Simulation summary

Ba₃Mo₂O₇ in I4/mmm, tetragonal / HSE06 / formation energy per atom -2.48 eV atom⁻¹
Pd₂Se₃ in Pbcn, orthorhombic / r2SCAN+rVV10 / formation energy per atom -0.30 eV atom⁻¹